We ran DFT (r2SCAN) on Ba2Zr7O16 (R-3) and found that its D_calc is 5.89 g/cm^3, its decomposition energy (negative if stable) is 34 meV per atom and its E_coh is 7.22 eV/atom.